Calculated properties

PBEsol predicts that a neutral phosphorus-on-nitrogen antisite (P_{N}) in AlIn2NP2 (P3m1, no. 156) (24-atom cell) has a mean outward displacement of first-shell atoms from the defect site of 0.244 angstrom and a maximum change in position of a host atom of 0.375 angstrom.
PBEsol gives a neutral indium-on-gallium antisite (In_{Ga}) in GaInNAs (R3m, no. 160) (28-atom cell) a mean outward displacement of first-shell atoms from the defect site of 0.304 angstrom and a maximum change in position of a host atom of 0.308 angstrom.
PBEsol predicts that a neutral nitrogen-site vacancy (V_{N}) (next to 1 Al, 2 Sc and 3 Y) in AlScY2N4 (P2/m, no. 10) (32-atom cell) has a mean outward displacement of first-shell atoms from the defect site of 0.065 angstrom and a maximum change in position of a host atom of 0.152 angstrom.
r2SCAN gives a neutral K vacancy (10-fold site) in K4CdP2 (R-3m) (28-atom cell) a mean outward displacement of first-shell atoms from the defect site of -0.116 angstrom and a maximum change in position of a host atom of 0.407 angstrom.
PBEsol gives a neutral lanthanum-site vacancy (V_{La}) in rock-salt LaAs (54-atom cell) a mean outward displacement of first-shell atoms from the defect site of 0.094 angstrom and a maximum change in position of a host atom of 0.094 angstrom.
PBE+D3(BJ) gives a neutral selenium-site vacancy (V_{Se}) (next to 2 Mo and 1 Ta) in Mo2WTaSe8 (Pmm2, no. 25) (24-atom cell) a mean outward displacement of first-shell atoms from the defect site of -0.110 angstrom and a maximum change in position of a host atom of 0.157 angstrom.
PBEsol predicts that a neutral Al vacancy in GaAlP2 (P-4m2) (32-atom cell) has a mean outward displacement of first-shell atoms from the defect site of -0.132 angstrom and a maximum change in position of a host atom of 0.133 angstrom.
PBE+D3(BJ) predicts that a neutral Te-on-Se antisite (site 6 of 7) in W2Mo2Se7Te (Pm) (24-atom cell) has a mean outward displacement of first-shell atoms from the defect site of 0.043 angstrom and a maximum change in position of a host atom of 0.045 angstrom.
PBE gives a neutral oxygen-site vacancy (V_{O}) (4-fold site) in monoclinic HfO2 (P2_1/c, no. 14) (24-atom cell) a mean outward displacement of first-shell atoms from the defect site of -0.004 angstrom and a maximum change in position of a host atom of 0.055 angstrom.
r2SCAN gives a neutral aluminum-on-gallium antisite (Al_{Ga}) in AlGaInSb3 (P3m1, no. 156) (24-atom cell) a mean outward displacement of first-shell atoms from the defect site of 0.007 angstrom and a maximum change in position of a host atom of 0.009 angstrom.
PBEsol predicts that a neutral Zn vacancy in MgZn2O3 (I-4m2) (30-atom cell) has a mean outward displacement of first-shell atoms from the defect site of 0.227 angstrom and a maximum change in position of a host atom of 0.260 angstrom.
PBE predicts that a neutral nitrogen-site vacancy (V_{N}) (site 1 of 3) in ordered In0.4Al0.6N (R-3m, no. 166) (40-atom cell) has a mean outward displacement of first-shell atoms from the defect site of 0.025 angstrom and a maximum change in position of a host atom of 0.120 angstrom.